We ran SOGGA11 on RhBaSi₂ (space group R3̄m, no. 166) and found that its density of states within about 0.2 eV of the Fermi energy is 0.659 states/eV per atom, its average band velocity magnitude at E_F is 3.980 10⁵ m/s, its directionally averaged bare plasma frequency is 4.427 eV, its ab-plane unscreened plasma frequency is 5.061 eV, its bare c-axis plasma frequency ω_p,c is 2.748 eV and its orientationally averaged ρλ figure of merit is 13.74 10⁻¹⁶ Ω m².
We ran r2SCAN+D3(BJ) on SnMoS₂Se₂ (space group P6̄m2, no. 187) and found that its heat of formation is -0.41 eV/atom.
We ran evGW0@r2SCAN on HgCd₂S₃ (space group P6₃mc, no. 186) and found that its computed lowest direct bandgap is 1.331 eV.
When Al₃PtCa (space group I4mm, no. 107) is calculated with r2SCAN meta-GGA, the density of states within about 0.2 eV of the Fermi energy is 0.397 states/eV per atom, the directionally averaged bare plasma frequency is 5.894 eV, the ab-plane unscreened plasma frequency is 5.860 eV, the bare c-axis plasma frequency ω_p,c is 5.961 eV, the orientationally averaged ρλ figure of merit is 11.78 10⁻¹⁶ Ω m² and the basal-plane ρλ is 11.37 10⁻¹⁶ Ω m².
When TaV₂WC₄ (space group Pmm2, no. 25) is calculated with GGA-PBEsol, the volume per atom is 9.7 Å^3/atom.
When YLa₃O (space group Pm3̄m, no. 221) (at 2 GPa) is calculated with HSE06 hybrid DFT, the computed band gap E_g is 0.00 eV.
When NiCoGe₂Si₂ (space group R3̄m, no. 166) is calculated with PET-OMat-S (machine-learned potential), the K_0 is 140 GPa.
When La₂Ag (space group P4/mmm, no. 123) is calculated with GGA-PBEsol, the basal-plane ρλ is 10.37 10⁻¹⁶ Ω m², the ρλ along the c-axis is 20.27 10⁻¹⁶ Ω m², the isotropic Poisson ratio (VRH) is 0.325, the longitudinal wave speed c_L in a polycrystal is 2.787 km/s, the transverse elastic wave velocity in the polycrystal is 1.420 km/s and the θ_D from the mean sound velocity is 154.4 K.
We ran PET-OMat-S (machine-learned potential) on In2Ga2Al3P7 (space group R3m) and found that its heat of formation is -0.43 eV/atom.
We ran AM05 on ZnMg₂O₃ (space group Cc, no. 9) (+2.4% equibiaxial strain in (001), other strain components zero) and found that its computed band gap E_g is 2.26 eV.
We ran GGA-PBEsol on La₂Mg₃Ca (space group P4/mmm, no. 123) (same cell size and shape as SrMg₃La₂) and found that its density of states within about 0.2 eV of the Fermi energy is 0.947 states/eV per atom, its directionally averaged bare plasma frequency is 2.690 eV, its ab-plane unscreened plasma frequency is 2.660 eV, its bare c-axis plasma frequency ω_p,c is 2.749 eV, its orientationally averaged ρλ figure of merit is 22.59 10⁻¹⁶ Ω m² and its basal-plane ρλ is 22.37 10⁻¹⁶ Ω m².
We ran GGA-PBEsol on Ru₂SrGeP (space group I4mm, no. 107) and found that its lowest zone-center optical phonon frequency (negative if imaginary) is 126.2 cm^-1, its ab-plane electron-phonon resistivity at 300 K is 23.51 μΩ-cm, its c-axis electron-phonon resistivity at 300 K is 15.34 μΩ-cm, its total EPC strength λ is 0.273 and its conduction-electron mean free path at 300 K is 8.633 nm.